[DFT (PBEsol)] Ca4Pd4ZnCd (space group #12): lowest ω_opt(Γ) (< 0 if imaginary) = 62.29 1/cm
[MVS] KYO2 (space group P63/mmc): theoretical band gap = 4.9 eV
[PET-MAD-S 1.6 (machine-learned potential)] InBSb2 (space group #115) (remark: without LO-TO splitting): ω_max(Γ) = 511 1/cm
[PET-MAD-S 1.6 (machine-learned potential)] Ti2RhAl5 (space group #65): lowest ω_opt(Γ) (< 0 if imaginary) = 87.77 1/cm
[HSE06 hybrid DFT] NaAg3HfS4 (space group P-43m), +3.38% shear strain between [001] and [110]: theoretical minimum direct band gap = 2.920 eV
[r2SCAN meta-GGA] YScAl2N4 (space group #10): volume per atom = 11 A^3/atom
[DFT (PBEsol)] CaInGe (space group P3m1): lowest ω_opt(Γ) (< 0 if imaginary) = 111.0 1/cm
[DFT (PBEsol)] IrNi4 (space group #87): lowest ω_opt(Γ) (< 0 if imaginary) = 166.2 1/cm
[HSEsol] LaSc3 (space group #187): theoretical band gap = 0.0 eV
[r2SCAN meta-GGA] MoCo2 (space group #63), pressure: 10 GPa: DOS within ~0.2 eV of E_F = 0.978 states/eV per atom
[HSE06 hybrid DFT] SrGaP (space group #129): heat of formation = -0.7 eV/atom
[DFT-LDA] Li2TlPO4 (space group I-42m) (remark: doubtful): hole effective mass m_h* harmonically averaged over directions = 0.874 m₀
[HSE06 hybrid DFT] Ca6Si2O (space group Fm-3m): lowest ω_opt(Γ) (< 0 if imaginary) = -67.16 1/cm
[SevenNet-l3i5 (machine-learned potential)] Pd5In7 (space group I4mm): isotropic shear modulus μ (Hill approximation) = 18.45 GPa, polycrystalline Young's modulus (Hill) = 51.68 GPa, elastic constant C11 = 113.4 GPa, elastic constant C12 = 83.97 GPa, elastic constant C13 = 71.85 GPa, elastic constant C33 = 104.0 GPa
[r2SCAN meta-GGA] Li3Sc3Ag3Al2Ga (space group Imm2), +1% biaxial strain in the (001) plane, other dimensions held: elastic strain energy = 1.844 meV per atom, mean in-plane stress (negative in compression) = 1.713 GPa
[DFT (PBEsol)] V2TaIr (space group #131): heat of formation = -0.4 eV/atom
[HSE06 hybrid DFT] MnCoPtNi (space group #47), (001) plane strained biaxially by +1.5%, remaining dimensions unchanged (remark: without LO-TO splitting): ω_max(Γ) = 238 1/cm
[r2SCAN meta-GGA] Ni3Sn2Pb (space group #155): density = 9.784 g/cm³, average nearest-neighbor distance = 2.550 angstrom, lattice constant a = 6.936 angstrom, c = 15.17 angstrom, average of the 8 shortest interatomic distances from the Ni site = 2.609 angstrom
[DFT (PBEsol)] Au5Ag (space group Cmmm): lowest ω_opt(Γ) (< 0 if imaginary) = 67.70 1/cm
[r2SCAN meta-GGA] HgGa2PbCl4 (space group #12): volume per atom = 28 A^3/atom
[AM05] MgNi2Cu3 (space group #191): heat of formation = 0.0 eV/atom
[PET-OMat-S (machine-learned potential)] Au2PdInSb (space group #156): isotropic shear modulus μ (Hill approximation) = 10.38 GPa, polycrystalline Young's modulus (Hill) = 29.83 GPa, elastic constant C11 = 87.68 GPa, elastic constant C12 = 66.95 GPa, elastic constant C13 = 77.50 GPa, elastic constant C33 = 97.84 GPa
[vdW-DF-cx] BaSrAuZn (space group #160): theoretical band gap = 0.0 eV
[DFT (PBEsol)] NaAgAl2S2Te2 (space group C2): volume per atom = 26 A^3/atom
[RPA@PBEsol] Co2AgGa2 (space group #164) (remark: doubtful: it includes the strain energy of another functional's geometry): heat of formation = 0.1 eV/atom
[PET-OMAD-S (machine-learned potential)] Hf2WAl3 (space group R-3m), +1.5% uniaxial strain along [0001] (remark: without LO-TO splitting): ω_max(Γ) = 488 1/cm
[HSE06 hybrid DFT] CaMg2P2O8 (space group #147): theoretical band gap = 6.8 eV
[HSE06 hybrid DFT] LiAgZnBr4 (space group I-4): heat of formation = -1.1 eV/atom
[r2SCAN meta-GGA] La3LuS4F4 (space group #44): ε(0) = 24
[r2SCAN meta-GGA] Y2IrNiB2N2 (space group #115): DOS within ~0.2 eV of E_F = 0.311 states/eV per atom
[vdW-DF3-opt1] NbIr2 (space group #139): DOS within ~0.2 eV of E_F = 1.353 states/eV per atom, Fermi velocity averaged over the Fermi surface = 2.911 10⁵ m/s
[HSE06 hybrid DFT] RbCsS (space group #129): theoretical band gap = 2.8 eV